PET-OMAD-S (machine-learned potential) gives GaPd8Te2 in P-1 a volume of 16 Å³ per atom. PBEsol predicts that CuAgCdI4 in C2 has a mean electron mass of 0.21 electron masses. PBEsol gives As5In7Sb3Ti in Cm (dopants far apart) (remark: doubtful: the cells may differ in a second way, such as a distortion that only some of them made, so their differences needn't come from the stated change) an interaction energy of the pair (negative for attraction) of -0.202 eV. PBEsol gives a niobium-for-tin substitution in rock-salt tin selenide (dopant: Nb, 25%) (remark: doubtful: the moment doesn't fit the electron count, so bands are partly filled on this k-mesh) a theoretical gap between filled and empty levels of 0.000 eV.